Compound	Case	Method	Remark	Lowest removal energy found among the sites, with any ligands supplied by the surface [eV]
NbN(100), starting from the clean surface, with 1.3 N per nm² each exchanged for 3 F	removal of one surface atom as NbF(g), surface unit cell of 0.78 nm²	r²SCAN+rVV10	not checked against measurements; an upper bound	8.03
rearranged form of bare C54-TiSi2(001), after adsorbing 7.7 F per nm²	removal of one surface atom as Ti(g), surface unit cell of 1.57 nm²	rev-vdW-DF2//r²SCAN+rVV10	not checked against measurements; a rebuilt layer, which a real surface needn't reach; an upper bound	7.33
ZrN(100), starting from the clean surface, with 2.4 N per nm² each exchanged for 2 O	removal of one surface atom as ZrO2(g), surface unit cell of 0.84 nm²	rev-vdW-DF2//r²SCAN+rVV10	not checked against measurements; a rebuilt layer, which a real surface needn't reach; an upper bound	6.46
I/Si(100), coverage 8.5 I nm⁻², adsorbed on the clean p(2×2) buckled-dimer reconstruction	removal of one surface atom as SiI2(g), surface unit cell of 1.18 nm²	HSE06//r²SCAN+rVV10	not checked against measurements; a rebuilt layer, which a real surface needn't reach; an upper bound	0.19